Crystal	System	Method	Remark	Result
pristine copper (100) substrate	Si atom (in ClH2Si; bonded to 2 H and Cl, and to 2 Cu of the surface) of reacted SiH2Cl2 (split into ClH2Si (on Cu) and Cl (on Cu)), coverage = 0.99/nm2	PBEsol ΔSCF on r2SCAN+rVV10 geometries	its lab check passed, but had no case like this; other products may be lower	core-level Si 2p3/2 binding energy (from the Fermi level, calibrated to one measured line) 100.42 eV
bare β-Si3N4(10-10)	surface Si atom (bonded to 3 N; 0.2 Å below the adsorbate-free surface's top heavy atom; Si-N 1.64 to 1.68 Å) beside reacted SiCl4 (split into Cl2Si (on N) and 2 × Cl (on Si)), coverage 0.76 per nm²	PBEsol ΔSCF on r2SCAN+rVV10 geometries	its lab check passed, but had no case like this; other products may be lower	core-level Si 2p3/2 binding energy (from the vacuum level of the adsorbate-free surface, calibrated to one measured line) 107.91 eV; core-level Si 2p3/2 binding-energy shift (relative to the substrate's own line) 0.64 eV
α-cristobalite SiO2(101) slab terminated by 2.4 Me3SiO and 2.4 OH groups per nm² of surface	surface Si atom (bonded to O and 2 C, and to O of the adsorbate; 1.4 Å below the adsorbate-free surface's top heavy atom) beside reacted HCHO (turned into C2H5O (with CH3 from the slab, on Si)), coverage = 0.61/nm2	r2SCAN ΔSCF on r2SCAN+rVV10 geometries	its lab check passed, but had no case like this; one of several forms of this termination; other products may be lower	core-level Si 2p3/2 binding energy (from the vacuum level of the adsorbate-free surface, calibrated to one measured line) 106.62 eV; core-level Si 2p3/2 binding-energy shift (relative to the substrate's own line) -1.23 eV; initial-state part of the Si 2p3/2 shift (relative to the substrate's own line) -1.05 eV; final-state (screening) part of the Si 2p3/2 shift (relative to the substrate's own line) -0.18 eV
bare Si0.5Ge0.5(100), with buckled dimers (p(2×2))	surface Si atom (bonded to 3 Ge, and to O of the adsorbate; 1.6 Å below the adsorbate-free surface's top heavy atom) beside adsorbed atomic O, coverage 0.82 per nm²	PBEsol ΔSCF on r2SCAN+rVV10 geometries	one random arrangement of the alloy; a bond of the surface opens	core-level Si 2p3/2 binding energy (from the vacuum level of the adsorbate-free surface, calibrated to one measured line) 104.94 eV; core-level Si 2p3/2 binding-energy shift (relative to the substrate's own line) 0.65 eV
Cl-terminated Si(100)-(2×1) (one Cl per dimer atom)	surface Si atom (bonded to 3 Si, and to N of the adsorbate; 1.9 Å below the adsorbate-free surface's top heavy atom) beside reacted tBuNH2 (bonded to the surface, from which Cl came loose), coverage = 0.85/nm2	r2SCAN ΔSCF on r2SCAN+rVV10 geometries	other products may be lower	core-level Si 2p3/2 binding energy (from the vacuum level of the adsorbate-free surface, calibrated to one measured line) 106.01 eV; core-level Si 2p3/2 binding-energy shift (relative to the substrate's own line) 1.09 eV; initial-state part of the Si 2p3/2 shift (relative to the substrate's own line) 0.94 eV; final-state (screening) part of the Si 2p3/2 shift (relative to the substrate's own line) 0.15 eV
hydroxylated anatase TiO2(001), with 4.7 terminal OH per nm²	Si atom (in C4H12NSi; bonded to 2 H and N, and to O of the surface) of the adsorbed product of the step O-H* + SiH2(NEt2)2 → O-SiH2(NEt2)* + HNEt2, coverage 0.78 per nm²	PBEsol ΔSCF on r2SCAN+rVV10 geometries	its lab check passed, but had no case like this; the real surface's full reconstruction is left out; the product may have lower forms	core-level Si 2p3/2 binding energy (from the vacuum level of the adsorbate-free surface, calibrated to one measured line) 106.20 eV
Ru(0001) surface with a 1/4 ML p(2×2) oxygen adlayer in hcp hollow sites	Si atom (bonded to C and 3 Cl) of intact adsorbed SiMeCl3, coverage = 0.99/nm2	RPBE ΔSCF on r2SCAN+rVV10 geometries	its lab check passed, but had no case like this; at best metastable, as a reacted form is lower	core-level Si 2p3/2 binding energy (from the Fermi level, calibrated to one measured line) 102.64 eV
hydroxylated MgO(111) substrate with 13.1 × 10¹⁴ bridging OH groups/cm²	Si atom (in SiH2; bonded to 2 H, and to 2 O of the surface) of reacted SiH2Cl2 (split into SiH2 (on O) and 2 × Cl (with no bond to the surface)), coverage = 1.09/nm2	PBEsol ΔSCF on r2SCAN+rVV10 geometries	its lab check passed, but had no case like this; other products may be lower	core-level Si 2p3/2 binding energy (from the vacuum level of the adsorbate-free surface, calibrated to one measured line) 104.62 eV
pristine palladium (111) substrate	Si atom (in Cl3Si; bonded to 3 Cl, and to 3 Pd of the surface) of reacted Si2Cl6 (split into Cl3Si (on Pd), 2 × Cl (on Pd) and ClSi (on Pd)), coverage = 0.95/nm2	RPBE ΔSCF on r2SCAN+rVV10 geometries	its lab check passed, but had no case like this; other products may be lower	core-level Si 2p3/2 binding energy (from the Fermi level, calibrated to one measured line) 101.05 eV
clean NiSi(010) (Pnma setting, b the shortest axis)	surface Si atom (bonded to 4 Ni and Si, and to S of the adsorbate; level with the adsorbate-free surface's top heavy atom) beside reacted BuSH (split into C4H9S (on Si) and H (on Si)), coverage = 0.89/nm2	r2SCAN ΔSCF on r2SCAN+rVV10 geometries	its lab check passed, but had no case like this; the thin slab distorts; the surface is metastable, as it has a lower form; other products may be lower	core-level Si 2p3/2 binding energy (from the Fermi level, calibrated to one measured line) 99.57 eV; core-level Si 2p3/2 binding-energy shift (relative to the substrate's own line) 0.00 eV; initial-state part of the Si 2p3/2 shift (relative to the substrate's own line) -0.03 eV; final-state (screening) part of the Si 2p3/2 shift (relative to the substrate's own line) 0.03 eV
pristine rhodium (111) substrate	Si atom (in SiH; bonded to H, and to 3 Rh of the surface) of the adsorbed product of the step SiH2Cl* → SiH2* + Cl* (earlier: SiH2Cl2 dissociates at its bond to Cl), coverage = 1.01/nm2	PBEsol ΔSCF on r2SCAN+rVV10 geometries	its lab check passed, but had no case like this; the product may have lower forms	core-level Si 2p3/2 binding energy (from the Fermi level, calibrated to one measured line) 99.22 eV
p(2×2) asymmetric-dimer reconstruction of clean Ge(100)	Si atom (bonded to N and 3 C; one of 2 alike) of intact adsorbed SiMe3(NHSiMe3), coverage = 0.78/nm2	PBEsol ΔSCF on r2SCAN+rVV10 geometries	its lab check passed, but had no case like this	core-level Si 2p3/2 binding energy (from the vacuum level of the adsorbate-free surface, calibrated to one measured line) 106.02 eV